When ZrTi$_{3}$O$_{8}$ (zirconium titanium oxide) (space group Cm) is calculated with r2SCAN, the calculated largest energy gap near the Fermi level is 2.671 eV and the calculated occupied-unoccupied gap is 2.671 eV. We ran PBEsol on ClSe$_{8}$ (space group C2) (far configuration) and found that its calculated largest energy gap near the Fermi level is 0.939 eV and its calculated occupied-unoccupied gap is 0.939 eV.